[r²SCAN] interstitial H at the (113) twin boundary of C54-TiSi2, 1.4 solute atoms per nm², with a the shortest axis and c the longest: minimum H-Si distance = 1.79 Å, minimum H-Ti distance = 1.84 Å, Bader charge of the H solute = -0.63 e, grain boundary expansion relative to the clean boundary, measured along the boundary normal = 0.01 Å